Calculated properties

## amorphous Ge₂₉Sb₃₄Te₃₇ (at.%)
r2SCAN+rVV10 results
remark: a learned potential made the glass; its conductivities tend to be high
Cahill–Pohl κ_min at room temperature: 0.30 W/mK
high-temperature limit of the Cahill-Pohl minimum thermal conductivity: 0.30 W/mK
longitudinal speed of sound: 2.58 km s⁻¹
transverse acoustic velocity: 1.43 km s⁻¹

## amorphous Zn80W20 oxide
r2SCAN+rVV10 results
remark: a learned potential made the glass; this method failed its lab check; its conductivities tend to be low
Allen-Feldman thermal conductivity at room temperature: 0.618 W/mK
thermal diffusivity (300 K): 0.247 mm²/s

## Co₄₃Cu₁₄.₂Nb₁₄.₂Ti₁₄.₂Zr₁₄.₂ glass (at.%)
r2SCAN meta-GGA results
remark: a learned potential made the glass; this method failed its lab check
lattice component of the thermal conductivity at room temperature: 0.74 W/mK

## amorphous (HfO₂)₀.₇₄₉(ZrO₂)₀.₂₂₆(Ta₂O₅)₀.₀₂₆
r2SCAN with HSE06's shift results
remark: a learned potential made the glass
calculated Tauc-plot optical bandgap: 5.220 eV
refractive index at 633 nm: 2.119